Ni$_3$S$_2$ in R32, no. 155 was studied in r2SCAN, where its Ni phonon band center equals 201 cm⁻¹ and its S phonon band center equals 298 cm⁻¹.

Within r2SCAN, inverse spinel MgGa$_2$O$_4$ in P4$_1$22, no. 91 is found to have a Mg phonon band center of 366 cm⁻¹, a Ga phonon band center of 246 cm⁻¹ and an O phonon band center of 487 cm⁻¹.

Y$_4$RhAl in F$\bar{4}$3m, no. 216 was studied in r2SCAN, where its Y phonon band center equals 122 cm⁻¹, its Rh phonon band center equals 108 cm⁻¹ and its Al phonon band center equals 192 cm⁻¹.

Within r2SCAN, YCuZrS$_4$ in Imma, no. 74 is found to have a DOS-weighted average phonon frequency ω$_{av}$ of 198 cm⁻¹, a Debye temperature from the mean phonon frequency of 381 K, a widest phononic band gap of 0 cm⁻¹, a zero-point energy correction of 36.9 meV atom⁻¹ and a c$_V$(298 K) of 0.430 J g⁻¹ K⁻¹.

Within r2SCAN, CuFe2Rh3S8 in R3m is found to have a DOS-weighted average phonon frequency ω$_{av}$ of 240 cm⁻¹, a Debye temperature from the mean phonon frequency of 461 K, a widest phononic band gap of 19 cm⁻¹, a zero-point energy correction of 44.7 meV atom⁻¹ and a c$_V$(298 K) of 0.416 J g⁻¹ K⁻¹.

Zr3AlC2 MAX phase in P63/mmc was studied in r2SCAN, where its Zr phonon band center equals 208 cm⁻¹, its Al phonon band center equals 174 cm⁻¹ and its C phonon band center equals 542 cm⁻¹.

Within r2SCAN, FeCoAs in P-62m is found to have a Fe phonon band center of 162 cm⁻¹, a Co phonon band center of 208 cm⁻¹ and an As phonon band center of 203 cm⁻¹.

BaGa$_4$O$_7$ in P6$_3$/m, no. 176 was studied in r2SCAN, where its Ba phonon band center equals 101 cm⁻¹, its Ga phonon band center equals 249 cm⁻¹ and its O phonon band center equals 458 cm⁻¹.

olivine LiInGeO$_4$ was studied in r2SCAN, where its Li phonon band center equals 300 cm⁻¹, its In phonon band center equals 174 cm⁻¹, its Ge phonon band center equals 297 cm⁻¹ and its O phonon band center equals 456 cm⁻¹.

Within r2SCAN, LaSiF$_7$ in P2$_1$/c, no. 14 is found to have a La phonon band center of 142 cm⁻¹, a Si phonon band center of 569 cm⁻¹ and a F phonon band center of 333 cm⁻¹.

Within r2SCAN+rVV10, rhombohedral perovskite CsGeCl$_3$ is found to have a Cs phonon band center of 41 cm⁻¹, a Ge phonon band center of 143 cm⁻¹ and a Cl phonon band center of 127 cm⁻¹.

Within r2SCAN+U, cubic nickel iodine boracite (Ni$_3$B$_7$O$_{13}$I) is found to have a Ni phonon band center of 190 cm⁻¹, a B phonon band center of 854 cm⁻¹, an O phonon band center of 618 cm⁻¹ and an I phonon band center of 79 cm⁻¹.

Within r2SCAN+rVV10, BaS2F10 in C2/c is found to have a Ba phonon band center of 91 cm⁻¹, a S phonon band center of 460 cm⁻¹ and a F phonon band center of 301 cm⁻¹.

Within r2SCAN, CaAl$_2$O$_4$-II is found to have a Ca phonon band center of 199 cm⁻¹, an Al phonon band center of 487 cm⁻¹ and an O phonon band center of 477 cm⁻¹.

Within r2SCAN, YRu$_4$Sn$_6$ in I$\bar{4}$2m, no. 121 is found to have an Y phonon band center of 93 cm⁻¹, a Ru phonon band center of 179 cm⁻¹ and a Sn phonon band center of 132 cm⁻¹.

Within r2SCAN, SrDy2S4 in Pnma is found to have a Sr phonon band center of 107 cm⁻¹, a Dy phonon band center of 108 cm⁻¹ and a S phonon band center of 226 cm⁻¹.